Computed values

cubic ordered Si0.625Ge0.375 (space group P-43m) (+2.4% biaxial strain in (111), no Poisson relaxation) was studied in PBE0@PBE, where its calculated smallest direct gap equals 1.587 eV.